Computed values

Calculations on BaHfSb2 (R-3m) with r²SCAN yield an atomic volume of 32 Å³/atom.
With Stillinger-Weber (force field), we obtain for HgZn4SeTe4 (Cm) (-0.75% biaxial strain in the (001) plane) an atomic volume of 28 Å³/atom.
With MACE-MPA-0 (machine-learned potential), we obtain for VZrCrRu (P4mm) an atomic volume of 15 Å³/atom.
With r2SCAN+D3(BJ), we obtain for CdI2-type HfSe2 (-1% strain applied along the [0001] axis) an atomic volume of 25 Å³/atom.
With r2SCAN-L, we obtain for IrRhZnSi (F-43m) an atomic volume of 13 Å³/atom.
Calculations on Sr2Cu2MgO2Se2 (I4/mmm) with HSE yield an atomic volume of 17 Å³/atom.
With BEEF-vdW, we obtain for Pt3TeSe5 (P3m1) an atomic volume of 24 Å³/atom.
Calculations on Ta5W3 (P4/mmm) with DFT-LDA yield an atomic volume of 16 Å³/atom.
Calculations on K6S2Se (I4/mmm) with optB88-vdW yield an atomic volume of 35 Å³/atom.
With r²SCAN, we obtain for MgPt2Al (P4/mmm) an atomic volume of 15 Å³/atom.
With r²SCAN, we obtain for Cu7Ga (Fm-3m) an atomic volume of 12 Å³/atom.
Calculations on Pt2Al3 (I4/mmm) with GGA-PBEsol yield an atomic volume of 15 Å³/atom.
Calculations on Ba2TlVO6 (Fm-3m) with GGA-PBEsol yield an atomic volume of 14 Å³/atom.
Calculations on PdNi2AgSn2 (Cmmm) with HSE12s yield an atomic volume of 18 Å³/atom.
With GGA-PBEsol, we obtain for HfIrCuIn (F-43m) an atomic volume of 16 Å³/atom.
With DFT-LDA, we obtain for TiAgCu4 (F-43m) an atomic volume of 12 Å³/atom.